- Ti$_2$IrB$_2$(201) slab [#58]: r²SCAN E$_{vac}$ − E$_F$ 3.97 eV
- Ti$_2$MoGe$_2$(111) slab [#127]: r²SCAN E$_{vac}$ − E$_F$ 4.34 eV
- C40 NbSi$_2$(10-12) slab [#181]: r²SCAN E$_{vac}$ − E$_F$ 4.82 eV [experiment: NbSi2 (P6222): work function = 4.34 eV]
- Mg3Au2Zn [Cmmm], (131) surface: r²SCAN E$_{vac}$ − E$_F$ 3.98 eV
- HfNbB$_4$(102) slab [#71]: r2SCAN+rVV10 E$_{vac}$ − E$_F$ 4.09 eV
- L12-ordered Cu$_3$Ag(221) slab: r²SCAN E$_{vac}$ − E$_F$ 4.46 eV
- A15 Nb$_3$Si(111) slab: PBEsol E$_{vac}$ − E$_F$ 3.81 eV
- MoNiP$_8$(0001) slab [#163], spin-restricted: r²SCAN E$_{vac}$ − E$_F$ 4.70 eV
- Ti3MoIr2 [Cmmm], (131) surface: r²SCAN E$_{vac}$ − E$_F$ 4.49 eV
- Fe19Si12O48 [P-1], (100) surface: r²SCAN E$_{vac}$ − E$_F$ 5.35 eV
- La2Pt4B [C2/m], (101) surface: r²SCAN E$_{vac}$ − E$_F$ 3.23 eV
- HfRhGe(101) slab [#62]: r²SCAN E$_{vac}$ − E$_F$ 3.95 eV
- Sc$_2$Zr$_2$N$_3$(201) slab [#12]: r²SCAN E$_{vac}$ − E$_F$ 3.23 eV
- ScFeGa$_5$(113) slab [#123]: r²SCAN E$_{vac}$ − E$_F$ 4.21 eV
- Hf$_2$Sb$_3$Te(310) slab [#58]: r2SCAN+rVV10 E$_{vac}$ − E$_F$ 4.35 eV
- NbAu2 [P6/mmm], (11-21) surface: r²SCAN E$_{vac}$ − E$_F$ 4.26 eV